crystal, system, method, remark, result
"bare Cu(111) versus methylated amorphous SiO2 (a model of SiOCH), with 2.8 Si-CH3 and 1.4 OH per nm²", "initial uptake of RuO4 with no inhibitor, precursor at 10 Pa", transition-state theory on r²SCAN+rVV10 (no better than guessing on published processes), "this method missed its lab check on sticking probabilities; first steps on ideal surfaces, not a film's selectivity; one patch of a glass that a learned potential made; the slab may have a lower form; this approach missed its lab check on selectivity; uptake on Cu(111) may be too high; uptake on SiOCH may be too low", orders of magnitude by which uptake on Cu(111) is faster than on SiOCH at 150 °C 13.2; orders of magnitude by which uptake on Cu(111) is faster than on SiOCH at 250 °C 11.5; orders of magnitude by which uptake on Cu(111) is faster than on SiOCH at 350 °C 10.2
V_O in a-Ga-Zn-O (Ga:Zn = 1:2), "averaged over sites, E_F = CBM, ½O2 reference", DD-PBE0, a learned potential made the glass; not checked against measurements, "E_form, charge state +2 5.28 eV; E_form, charge state 0 3.77 eV"
amorphous In-Ga-Zn oxide (In:Ga:Zn = 2:2:1), "O atom (bonded to 3 In at 2.08 to 2.09 Å), defect-free, quenched sample 2", LAK on r²SCAN geometries, such values missed their lab check; a learned potential made the glass, ¹⁷O quadrupole coupling constant (C_Q) 5.24 MHz
amorphous indium zinc oxide with an atomic In:Zn ratio of 5:1, "In atom (bonded to 6 O; 3.28 Å from the defect) at interstitial H (charge -1; as H on metal; nearest metals In at 1.8 Å, In at 2.6 Å, In at 2.7 Å, In at 3.0 Å and In at 3.1 Å)", r²SCAN, "such values missed their lab check, which had only other elements; a learned potential made the glass; usually not the lowest form at this charge", C_Q (e²qQ/h) of ¹¹⁵In 340 MHz; electric field gradient asymmetry parameter 0.63